ScMnRuSi2 (space group I-4m2) | r2SCAN | heat of formation: -0.7 eV atom⁻¹